Simulation summary

- OH-terminated a-Ta2O5 with 1.6 HCl/nm² adsorbed (rearranged structure), 1.27 nm² cell: r2SCAN+rVV10 (remark: from a provisional projection; one patch of a glass that a learned potential made; the starting surface has a lower form) mean ICOHP of the intact Ta–O back bonds before modification, for surface Ta bonded to 1 Cl of the added atoms -6.40 eV, average Ta-O back-bond ICOHP after surface modification (unbroken bonds, surface Ta with 1 added Cl) -6.09 eV
- initially bare α-MoO3(010), after adsorbing 5.4 HBr per nm², 1.29 nm² cell: r2SCAN+rVV10 (remark: a rebuilt layer, which a real surface needn't reach; from a provisional projection; the slab may be too thin) mean Mo–O back-bond ICOHP on the unmodified surface (bonds that stay intact, surface Mo later lifted and bonded to 1 added Br) -5.81 eV, average ICOHP of the intact Mo–O back bonds after modification for a lifted surface Mo atom bonded to 1 added Br -7.42 eV